Relaxed structures from a DFT study of a free-standing (0001) film of 5 cation layers cut from wurtzite (P63mc) AlN; bare, faces named by its polarization as cut

They can include metastable forms, forms that only their symmetry keeps from distorting, and reference structures, such as a clean host or a free molecule. Many lattices were held, and may come from another functional. Learned potentials proposed many of the starting structures, and made any amorphous part.

A film (5 Al and 5 N atoms), relaxed in r2SCAN+rVV10:
10
Lattice="3.1017 0 0 1.5508 2.6861 0 0 0 22.8" pbc="T T F"
N 1.539 0.884 6.988
Al 3.09 1.78 7.084
Al 1.54 0.884 9.201
N 3.09 1.779 9.216
N 1.539 0.884 11.401
Al 3.09 1.78 11.401
Al 1.54 0.884 13.6
N 3.09 1.779 13.585
Al 3.09 1.779 15.716
N 1.539 0.884 15.812
